Co1 Cr2 O7 (C2) | GGA-PBE | largest atomic moment 2.34 μB | magnetisation 0.00 T | lead of parallel spins over the best other order -5 meV per magnetic atom
Co2 Rb2 S4 Zn1 (P42/nnm) | r²SCAN | largest atomic moment 2.27 μB | magnetisation 0.00 T | lead of parallel spins over the best other order -102 meV per magnetic atom